First-principles data

According to HSEsol, ThRb2I6 in Fm-3m, #225 has a formation enthalpy of -1.51 eV atom⁻¹.

According to r2SCAN meta-GGA, Zn7Mn in Fm-3m, #225 has a formation enthalpy of -0.04 eV atom⁻¹.

According to r2SCAN meta-GGA, MoNBr in C2/m, #12 has a formation enthalpy of -0.45 eV atom⁻¹.

At the r2SCAN+U level, schafarzikite-type CoSb2O4 shows a formation enthalpy of -1.45 eV atom⁻¹.

At the r2SCANh level, AlZnNaN2 in P21/m, #11 shows a formation enthalpy of -0.71 eV atom⁻¹.

At the r2SCAN meta-GGA level, AlRuCoZr in P42/mmc, #131 shows a formation enthalpy of -0.62 eV atom⁻¹.

At the r2SCAN meta-GGA level, NbBa2O3N in Cmcm, #63 shows a formation enthalpy of -2.66 eV atom⁻¹.

According to DFT (PBE), V2LiF6 in P42/mnm, #136 has a formation enthalpy of -2.81 eV atom⁻¹.